Crystal; Space group; System; Functional; Calculated energy gap [eV]
Ti5Ru4Zn intermetallic; No. 123; (101) slab, 9.0 Å film; DFT (LDA); 0.0
HfTiGe (hafnium titanium germanide); No. 139; -; WC; 0.0
ZrTiMn4; P-3m1; -; DFT-HSE06; 0.0
BaAgGa3; I4mm; (100) surface, 9.0 Å film; DFT-PBEsol; 0.0
Pb2SnS3 (lead tin sulfide); No. 59; -; TASK; 0.9
Ta8Pt intermetallic; No. 139; -; DFT-HSE06; 0.0
Al2InNP2(100) surface; No. 44; 3.8 Å film; HSE12s; 3.2
LaRhAl2 intermetallic; No. 63; (110) slab, 11.8 Å film; DFT-HSE06; 0.0
MgO4S(100) surface; No. 82; 5.2 Å film; DFT-HSE06; 7.3
Hg2S2SeTeZn2; No. 8; -; N12; 0.0
GeHfO8SiSn; No. 44; -; DFT-PBEsol; 2.3
TiCoSi (titanium cobalt silicide); No. 11; (010) slab, 7.3 Å film; DFT-PBEsol; 0.0